- NbCdI4 [C2/m]: r2SCAN+D3(BJ) wavenumber of the lowest-lying optical phonon at the Brillouin zone centre (negative if imaginary) 47.67 1/cm
- tetragonal ordered Rb0.5Na0.25Li0.25Br [P4mm, #99]: r²SCAN average volume per atom 33.8 Å3/atom
- trigonal Ba2SrAs2 [P-3m1, #164]: r²SCAN enthalpy of formation -1.29 eV per atom
- Hf2RhZn [P4/mmm]: LDA (remark: doubtful: it includes the strain energy of another functional's geometry) enthalpy of formation -0.53 eV per atom